First-principles data

## dinickel silicide (Pnma), free-standing (010) nanofilm (thickness 0.18 nm), 1 ML, T = 300 K, I ∥ [001]
RPBE on rescaled r2SCAN geometries results
remark: not checked against measurements
ballistic conductance per width: 2.56 G₀/nm
ballistic conductance per cross-sectional area: 1.05 ×10¹⁵ S/m²
ratio to the bulk's ballistic conductance per area: 1.79
ratio to the bulk's conductivity (at the same constant relaxation time): 2.03
share of the ballistic conductance in the majority spin channel: 61 %

## O vacancy in the vicinity of the a-InGaZnO4/a-SiO2 interface, 5.9 Å into the amorphous SiO2 from interface 2, total charge 0, reaction: Si-Si + HF → Si-F + H-Si
HISS results
remark: one path at one site in one model; the reactants have a lower arrangement; not checked against measurements
forward barrier: 1.74 eV
reaction energy (final less initial state): -0.50 eV